DFT results

Calculations on a (11-20)-oriented surface of Ga2Al2PAs3 [R3m, no. 160] (9.8 Å thin film) with r2SCAN+rVV10 (remark: doubtful: it includes the strain energy of another functional's geometry) yield a specific surface energy of 0.96 J m-2. Calculations on a (110)-oriented surface of Sc3Ga2N5 [I4/mmm, no. 139] (8.8 Å thin film) with PET-OMAD-S (machine-learned potential) yield a specific surface energy of 1.08 J m-2.